Calculated properties

optB86b-vdW on r2SCAN geometries predicts that dissolved Bi in MoN (No. 62) (Δμi ≤ 0 and vacancy E_f ≥ 0 as the only bounds on the rich limits, no limits from other compounds) (remark: the same calculation in r2SCAN missed its lab check; the perfect host can distort, which makes this less sure; this route is in doubt) has an equilibrium activation energy of diffusion by Mo vacancies, from its most stable site (Mo-rich) of 3.08 eV and an equilibrium activation energy of diffusion by Mo vacancies, from its most stable site (N-rich) of 2.01 eV.